1. HfZrO4 (space group Pc), interstitial O next to interstitial O, polar orthorhombic phase, Hf and Zr in alternate (001) planes, charge +1, spin 1/2, about C1 symmetry, nucleus: O with 2 Zr at 2.07 to 2.18 Å and 1 Hf at 2.08 Å, 2.64 Å from the atom with the most spin: r²SCAN on HSE06 geometries (remark: this charge is never the stable one) quadrupole coupling eQVzz/h of ¹⁷O 2.04 MHz, net spin on the atom (in its Voronoi cell) 0.022 electrons
2. Si2CN4 (space group Aea2), interstitial Li (Li_i), using elemental reference phases for the atomic chemical potentials: HSE06 (remark: a lower state may be missing; not checked against measurements) formation energy with Fermi level in mid gap -0.81 eV, most stable charge with Fermi level in mid gap 1 e, formation energy with Fermi level at valence band top (charge +1) -3.71 eV
3. Mo(110) with adsorbed MoO2I2: r²SCAN+rVV10//rev-vdW-DF2 (remark: the same calculation in rev-vdW-DF2 missed its lab check on binding energies) harmonic free energy of adsorption at 10 Pa (200 °C) -5.52 eV, harmonic free energy of adsorption at 10 Pa (300 °C) -5.22 eV, harmonic free energy of adsorption at 10 Pa (400 °C) -4.92 eV
4. bare Cu(111) surface, reaction HCOOH → O2CH* + H* (by O-H scission), supercell area of 0.88 nm²: r²SCAN+rVV10 Bader charge of the reacting Cu atom at the transition state 0.23 e, Bader charge of the reacting H atom at the transition state 0.05 e
5. interstitial N at the coincidence interface of C54 TiSi2(001) with Ta-terminated WC-type TaN(0001), interfacial area of 1.38 nm² per solute, 7:19 surface-cell matching, rotated 4.2°, strains of -1.2% and -1.8% applied to TaN, a the shortest and c the longest lattice axis: RPBE (remark: the same calculation in r2SCAN missed its lab check; an idealized interface, with no sites tried inside the TaN; the conductor would break within itself first) Rice-Wang change in the work of separation per solute atom (negative if embrittling) (solute on the TaN fracture surface) -1.12 eV
6. gaseous TaOCl⁻, doublet, anion of: chlorooxotantalum: PBE0-D3(BJ)//ωB97X-D3(BJ) electronic energy of the quartet relative to the doublet 0.17 eV
7. AlH2(CH3)(ads) → AlH(CH3)(ads) + H(ads) on Al-terminated Al3Ti(110): rev-vdW-DF2 (remark: this method missed its lab check) activation barrier from the adsorbed reactant 0.40 eV, energy of the transition state relative to the gas-phase reactant -1.56 eV
8. alpha-Ge, interstitial O (O_i), at the measured lattice, charge 0, atom: Ge with 1 O at 1.79 Å and 3 Ge at 2.42 to 2.43 Å, 1.8 Å from the defect: r²SCAN ΔSCF (remark: such values missed their lab check; one k-point can split like atoms by about 0.3 eV; it made Ge-O's shifts about four times too small; r2SCAN's shift here is over 25% off that measured for like bonds) core-level Ge 2p binding-energy shift (relative to the perfect crystal) 0.20 eV
9. diamond cubic Si, Ga interstitial migration, path: the lowest for long-range travel, charge +1: PBEsol (remark: the same calculation in r2SCAN missed its lab check) migration volume (positive if pressure raises the barrier) 2.2 Å³, slope of the migration barrier with tensile biaxial strain in the (001) plane -15 meV/%, slope of the migration barrier with tensile strain under uniaxial stress along [110] (minimum over orientations) -60 meV/%, slope of the migration barrier with tensile strain under uniaxial stress along [110] (maximum over orientations) 46 meV/%
10. alpha-quartz SiO2 (space group P3221), F on O's site next to a vacancy of Si, charge +1, atom: Si with 1 F at 1.58 Å and 3 O at 1.61 to 1.62 Å, 1.6 Å from the defect: r2SCAN Bader charge of Si (ground state) 3.24 e, change in the Bader charge of Si (from the perfect crystal) 0.01 e
11. amorphous In-Ga-Zn-O (In:Ga:Zn = 1:2:1), O atom (neighbours Ga at 1.90 Å (which has 4 O), Zn at 1.96 Å (4 O), Zn at 2.00 Å (4 O); 2.09 Å from the defect) at an O vacancy (charge +1; the missing O was bonded to 1 In and 2 Ga; nearest metals Ga at 1.7 Å, In at 1.8 Å, Ga at 2.8 Å, Zn at 3.3 Å and Ga at 3.4 Å): HSE06 on r²SCAN geometries (remark: not checked against measurements; a learned potential made the glass; this form is never the stable one in HSE06) isotropic ¹⁷O hyperfine coupling -61.1 MHz, principal ¹⁷O hyperfine value (smallest in size) -52.6 MHz, principal ¹⁷O hyperfine value (middle in size) -53.1 MHz, principal ¹⁷O hyperfine value (largest in size) -77.6 MHz
12. Al2O3/Al0.25Ga0.75N(0001) interface with a nearby nitrogen vacancy, 6.1 Å into the Al0.25Ga0.75N from interface 2 (N-face (000-1) Al0.25Ga0.75N against Al2O3), site bonded to 1 Al + 3 Ga: TASK (remark: one site in one model; a metastable level in HSE06; the same calculation in HSE06 missed its lab check) transition level above valence band of Al0.25Ga0.75N (+3/+2) 0.09 eV
13. beta-Ga2O3 (space group C2/m), H–Fe defect pair (H_i–Fe_Ga), net charge +1, electron spin 5/2, host Ga site with 6 bonds to O averaging 2.00 Å, symmetry close to Cs: HSE06 net spin on all the Fe atoms 4.29 electrons, net spin on all the Ga atoms 0.03 electrons, net spin on all the H atoms 0.00 electrons, net spin on all the O atoms 0.67 electrons
14. Ag2BiO3 (space group Pnna), r2SCAN structure, axes a < b < c: r²SCAN + spin-orbit coupling (remark: its Fermi surface is small, so slight doping could change this greatly) mean Fermi velocity 3.12 ×10⁵ m/s
15. cyclo[CH2CH2CH2CH2CH2]/tetragonal MoSi2(112) (Si-terminated): detailed balance with unit sticking on rev-vdW-DF2 (remark: this method missed its lab check on binding energies) log10 of the desorption rate constant in s⁻¹ (200 °C) 11.6, log10 of the desorption rate constant in s⁻¹ (300 °C) 12.2, log10 of the desorption rate constant in s⁻¹ (400 °C) 12.7
16. GaEt3 adsorbed on a free monolayer of WSe2, non-dissociative adsorption, θ = 0.66 nm⁻²: r²SCAN+rVV10 shortest nonbonded distance from adsorbate Ga to surface Se 3.25 Å
17. hydroxylated monoclinic HfO2(-111) surface (2.3 terminal OH/nm², 2.3 bridging OH/nm²), surface O atom (bonded to H and 2 Hf; donating an H bond to O; 0.6 Å below the surface's top heavy atom; one of 3 alike): r²SCAN+rVV10 bond length O-H 0.99 Å, shortest bond length O-Hf 2.12 Å, longest bond length O-Hf 2.17 Å, hydrogen-bond length from H to its acceptor (donated to O) 1.74 Å
18. MoNi3 (space group Pmmn), with the a axis shorter than b: PBEsol (remark: not checked against measurements) product ρλ of resistivity and mean free path (constant mean free path, along a) 19.5 ×10⁻¹⁶ Ω m², product ρλ of resistivity and mean free path (constant mean free path, along b) 4.82 ×10⁻¹⁶ Ω m², product ρλ of resistivity and mean free path (constant mean free path, along c) 28.5 ×10⁻¹⁶ Ω m², product ρλ of resistivity and mean free path (constant mean free path, averaged over directions) 10.2 ×10⁻¹⁶ Ω m²
19. isolated Cl⁰–Hg⁰ atom pair, energies in the center-of-mass system, collision at zero impact parameter, lowest state found: scalar-relativistic ωB97M-V (remark: not checked against measurements) distance of closest approach (at 1000 eV) 0.615 Å, distance of closest approach (at 3000 eV) 0.4308 Å
20. wurtzite-structure Al0.75Sc0.25N with 8.33% of its cation sites occupied by Ga, (0001) film, εxx = εyy = +1%, single SQS cell (Al32Sc12Ga4N48): r²SCAN+rVV10 (remark: this method missed its lab check) optical permittivity perpendicular to c 4.90, optical permittivity along c 5.12
21. tetragonal GeO2, Hf-on-Ge substitution (HfGe): DD-RSH-CAM (remark: spin-orbit coupling matters here, and is left out; less sure for a partly filled d or f shell; the host's gap may be too wide) transition level above valence band (+2/0) 0.35 eV, transition level below conduction band (+2/0) 4.88 eV
22. gas-phase ion-pair formation e⁻ + Cu(acac)(C2H4) → Cu(C2H4)⁺ + acac⁻ + e⁻, acac: acetylacetonato: B2GP-PLYP-D3(BJ)//ωB97X-D3(BJ) (remark: not checked against measurements) thermochemical threshold energy at 0 K 8.08 eV
23. surface dissociation step SiH2I2* + * → SiHI2* + H* on Co/Si-terminated CoSi2(110): rev-vdW-DF2 (remark: not checked against measurements) reaction energy (each species adsorbed separately) -0.91 eV
24. ferroelectric TaLiO3, Ti-on-Li substitution (TiLi): r2SCAN Bader charge of the Ti atom (defect charge +3) 2.35 e, Bader charge of the Ti atom (defect charge +2) 2.07 e, Bader charge of the Ti atom (defect charge 0) 1.76 e, Bader charge of the Ti atom (defect charge -1) 1.66 e